compound & space group & theory & remark & formation enthalpy [eV/atom] \\
\hline
cubic VMn$_{3}$ & Pm$\bar{3}$m, no. 221 & r2SCAN & - & 0.44 \\
tetragonal Fe$_{5}$Zn$_{4}$Si & P4/mmm, no. 123 & HSE06 & doubtful: it includes the strain energy of another functional's geometry & 0.12 \\
trigonal NaCa$_{3}$Ta$_{2}$O$_{9}$ & P$\bar{3}$m1, no. 164 & PBEsol & - & -2.62 \\
triclinic Ge$_{20}$H$_{46}$N$_{2}$O$_{2}$Zn$_{2}$ & P$\bar{1}$, no. 2 & rVV10 & - & 0.05 \\